DFT results

Within r²SCAN, strontium fluoride iodide [P4/nmm, tetragonal] is found to have a calculated minimum direct band gap of 5.13 eV.

the (101̄1) BaPt surface [P6̄m2, hexagonal] was studied in PBE (remark: may be polar), where its specific surface energy equals 0.46 J m-2.

Within r2SCAN+rVV10, Cs₂Sn₂O₃ [Pmmn, orthorhombic] is found to have a magnetization M of 0.00 μB/atom.

Within r²SCAN, Cu₂ZrSn [P6₃/mmc, hexagonal] is found to have a magnetization M of 0.00 μB/atom.

Within r²SCAN, PtAl₃ [Pnma, orthorhombic] is found to have a calculated E_gap of 0.00 eV.

the TiN electrode on 2.4-nm-thick HfO₂ and 0.7-nm-thick SiO₂ with a capping plane containing 1 Sc, a contact plane containing 4 W and a second plane containing 2 O was studied in Tsu-Esaki tunnelling with the PBEsol/HSE06 barrier and PBEsol band mass, where its log₁₀ Jg equals -6.53 A/cm².

Within r2SCAN+rVV10, the (0001) ilmenite cadmium metastannate surface [R3̄, rhombohedral] is found to have an ionization potential (semilocal DFT) of 6.46 eV and a CBM depth below vacuum (semi-local functional) of 4.66 eV.

TaNb [P4/mmm] was studied in PBE, where its cell volume per atom equals 18.5 A^3/atom.

Within r²SCAN, Zr₂Sb [I4/mmm, tetragonal] is found to have a magnetization M of 0.00 μB/atom.

The point defect N_O in K2NiF4-type calcium orthosilicate was studied in r2SCAN, against HSE06's band edges, where its donor ionization energy equals 4.95 eV, its dopant acceptor level above the valence band maximum equals 2.30 eV and its depth of the defect's deepest level from the nearer band edge equals 2.30 eV.

Within r2SCAN+rVV10, ordered AgI₀.₂₅Br₀.₇₅ [Pm3̄m, cubic] is found to have a cell volume per atom of 24.7 A^3/atom.

Gd2O2ClF [Amm2] was studied in r2SCAN, with faces that a learned potential relaxed and DFT didn't, where its formation energy of a 5 nm nanoparticle from MLIP-relaxed slabs (no DFT relaxation) equals -3.615 eV per atom.

The point defect Hᵢ in Sr₂P₂Se₆ [P2₁/c, monoclinic] was studied in the study of a defect (r2SCAN+rVV10, against HSE06's band edges), where its defect formation energy at mid-gap under the most favorable growth conditions equals 1.88 eV.

strontium hydride iodide [P4/nmm, tetragonal] was studied in HSE06, where its calculated E_gap equals 4.03 eV.

Within r²SCAN, the (210) NaNdTi₂O₆ surface [Pmn2₁, orthorhombic] is found to have a specific surface energy of 1.18 J m-2.

a 1 × 10¹⁶ cm⁻³ doped, 0.8 µm thick (GeSi)(Si) layer was studied in PBEsol, where its energy of formation from the binary constituents equals 7.9 meV per atom.

Within PBEsol, lithium beryllium silicate [I4̄, tetragonal] is found to have an enthalpy of formation of -2.66 eV per atom.

The (101) surface of W2B [I4/mcm] was studied in PBE, where its specific surface energy equals 3.31 J m-2.

PaCF [P63mc] was studied in r²SCAN, where its cell volume per atom equals 14.8 A^3/atom.

Within r²SCAN, Cs₂TaVO₆ [P2₁, monoclinic] is found to have a crystal density of 5.13 g/cm³ and an E_coh per atom of 5.81 eV per atom.

Within r2SCAN+rVV10, Ce₄H(NH₂)₃N₄ [Cm, monoclinic] is found to have an enthalpy of formation of -0.97 eV per atom.

Within VASP (PBEsol with hybrid band edges), Ge grown at 700 °C and doped with Ga to 10^19.84 cm⁻³ (remark: an upper limit) is found to have a log10 of the compensating charge concentration in cm⁻³ of 12.

Within r²SCAN, TiFeOsSi [F4̄3m, cubic] is found to have an enthalpy of formation of -0.59 eV per atom.

Within PBE, the (0001) CsPt₂Ga surface [R3̄m, rhombohedral] is found to have a work function Φ of 1.40 eV.